Computed values

| compound | system | functional | remark | mean bond length of Sc [Å] | shortest bond of Sc [Å] | effective coordination number of Sc | largest displacement of Sc from its ideal site [Å] | largest displacement of O from its ideal site [Å] |
|---|---|---|---|---|---|---|---|---|
| perovskite BaTiO3 with 1 Sc for Ti and 1 Nb for Ti in 8 formula units | lowest arrangement found, stress-free, space group Cm | r²SCAN+rVV10 | not checked against measurements | 2.104 | 2.095 | 6 | 0.05 | 0.11 |